- Nb4VO5 (R-3m): r²SCAN+U (remark: the magnetic order is undecided) maximum local magnetic moment 1.88 μB, magnetic polarization J 0.07 T, abs(P(E$_{F}$)) 8 %, E(lowest non-FM order) − E(FM) -153 meV per magnetic atom
- MnNiBiTlO$_{6}$ (P$\bar{1}$): r²SCAN+U shear modulus 73 GPa, Young modulus 193 GPa
- WO3 (P63/mcm): DFT (r2SCAN) calculated band gap 1.53 eV; vs observed: WO3 (monoclinic, P21/c): band gap = 2.8 eV
- NiMgO$_{3}$ (R$\bar{3}$), temperature: 300, mass of: Ni, mass: 24.3: Boltzmann equation in r²SCAN+U, with Ni's mass set to 24.3 average lattice thermal conductivity at 300 K (BTE, r2SCAN+U) with the atomic mass of one element changed 24.21 W/m-K, phonon thermal conductivity κ$_{ph}$ in the best heat-conducting direction at 300 K with the mass of one atomic species altered (Boltzmann transport, r2SCAN with a Hubbard U correction) 26.10 W/m-K, r2SCAN+U BTE phonon thermal conductivity κ$_{ph}$ in the direction of poorest heat conduction at 300 K, with one element's atomic mass changed 20.43 W/m-K, ratio of highest to lowest directional lattice thermal conductivity at 300 K from the Boltzmann transport equation with r2SCAN+U and a modified atomic mass for one element 1.28, isotopically pure κ$_{lat}$ at 300 K (orientational average, phonon BTE, r²SCAN+U, mass substitution on one element) 24.81 W/m-K, mean relative phonon linewidth at 300 K (BTE, r2SCAN+U, one element's mass changed) 0.69 %
- Mo$_{2}$Te$_{3}$Se (P6$_{3}$/mmc): r²SCAN+rVV10 cell volume per atom 24.5 Å³/atom
- Ga7AlSb4As4 (P2), (110) surface: r²SCAN+rVV10 surface formation energy 0.77 J m⁻²
- Li2Ge2TeSe2 (R-3m): r²SCAN+rVV10 shear modulus 31 GPa, Young modulus 78 GPa
- Sr6Ni5O15 (R-3): r²SCAN+U (remark: the magnetic order is undecided) maximum local magnetic moment 1.67 μB, magnetic polarization J 0.07 T, E(lowest non-FM order) − E(FM) 0.0 meV per magnetic atom
- MoNb$_{4}$Ti$_{2}$Hf (C2/m), (20$\bar{1}$) surface plane: DFT (r2SCAN) surface formation energy 2.28 J m⁻²
- Li4Al3NbO8 (R3m): DFT (r2SCAN) calculated direct band gap 2.38 eV
- Zr$_{6}$Hf$_{5}$PtS$_{24}$ (P$\bar{3}$1m), temperature: 300: r²SCAN+rVV10 c-axis κ$_{lat}$ at 300 K from first-principles Boltzmann transport (r²SCAN) 1.88 W/m-K
- Sr$_{3}$Li$_{2}$Ge$_{3}$ (Cmcm), (110) surface plane: r²SCAN+rVV10 electron work function 2.57 eV